Computed values

With HSE, we obtain for Li2 S3 Si1 (space group Cmc2₁, orthorhombic) a calculated E_gap of 4.13 eV.

In the lab, LaPt (Cmcm) shows a band gap of 0 eV (a metal, no gap). Calculations on LaPt (space group P63/mmc) with GGA-PBE yield a calculated E_gap of 0.00 eV.